When a surface Ru atom (bonded to 6 Al and 4 Ru, and to Si of the adsorbate; level with the adsorbate-free surface's top heavy atom) beside reacted SiF4 (split into F3Si (on Ru) and F (on Al and Ru)) on bare, unpassivated (110) RuAl (coverage 1.00 × 10¹⁴ cm⁻²) is calculated with r2SCAN on r2SCAN+rVV10 geometries (remark: other products may be lower), the Bader charge of Ru (ground state) is -2.04 e and the Bader charge of Ru (with the core hole, counting its charge) is -1.94 e.

When a surface Ru atom (bonded to 9 Ru, and to 2 C and W of the adsorbate; 0.1 Å above the adsorbate-free surface's top heavy atom) beside intact adsorbed W(CO)6 on pristine Ru(0001) (coverage 0.99 × 10¹⁴ cm⁻²) is calculated with r2SCAN on r2SCAN+rVV10 geometries (remark: at best metastable, as a reacted form is lower), the Bader charge of Ru (ground state) is 0.10 e and the Bader charge of Ru (with the core hole, counting its charge) is -0.20 e.